Computed values

At the SevenNet-l3i5 (machine-learned potential) level, Al1 O6 Pb1 Sn1 Ti1 [Pm, monoclinic] (remark: doubtful: the cell and its end members may not have kept one structure) shows a ΔE_mix vs. Amm2 PbTi₂SnO₆ and Amm2 PbAl₂SnO₆ of 33.86 meV per atom.